Simulation summary

[rev-vdW-DF2] alpha-MnS [Fm-3m], -2.4% biaxial strain in the (001) plane (remark: not the ground state): net moment = 2.07 μB per atom
[RPBE] orthorhombic Ni₃O₂F₄ [Pmn2₁] (remark: not the ground state): net moment = 0.47 μB per atom